First-principles data

Ta2IrCo3 (space group R-3m) | PBEsol+SOC | net magnetization 0.33 μB/atom
Rh3NiGa2 (space group P-3m1), +2.25% shear strain between [0001] and [11-20] | PBEsol+SOC | net magnetization 0.20 μB/atom
TiV2Co6Sn3 (space group Immm), at 16 GPa | mBEEF | net magnetization 0.67 μB/atom
CuSnF6 (space group P-1), -4.5% uniaxial strain along [010], other dimensions held | MN15 | net magnetization 0.12 μB/atom
VCo5 (space group Cmmm) | DFT-r2SCAN (remark: doubtful) | net magnetization 1.07 μB/atom
Zr4CoPd (space group P4/mmm) | TM | net magnetization 0.15 μB/atom
Ni2InF8 (space group C2/m) | DFT-r2SCAN (remark: not the ground state) | net magnetization 0.45 μB/atom
MnCd3Se4 (space group P-42m), on the lattice of MnHg3Se4 | DFT-HSE06 | net magnetization 0.00 μB/atom
GdHBr2 (space group P63/mmc), on the lattice of ErHBr2 | PBEsol+U+SOC | net magnetization 1.74 μB/atom
Fe2Al (space group I4/mcm) | HISS | net magnetization 1.84 μB/atom
Zn2Mn2S3Te (space group Pm) | DFT-HSE06 | net magnetization 0.00 μB/atom
Ti2Au3 (space group P4/nmm) | LDA (VWN) | net magnetization 0.00 μB/atom
AgCoP (space group F-43m), on the lattice of RhCoP | r²SCAN+rVV10 | net magnetization 0.41 μB/atom
ScCo2Zr (space group Fm-3m) | DFT-PBEsol | net magnetization 0.26 μB/atom
Cu2Sb-type MnAlGe (space group P4/nmm), at 20 GPa | DFT-r2SCAN | net magnetization 0.72 μB/atom [experimental value: MnAlGe (Cu2Sb type, P4/nmm) at ambient pressure: saturation moment per atom 0.567 μB]
γ′-Ni3Al (space group Pm-3m), -0.8% biaxial strain in the (001) plane | WC | net magnetization 0.09 μB/atom [experimental value: unstrained Ni3Al (L12, Pm-3m): saturation moment per atom 0.0575 μB]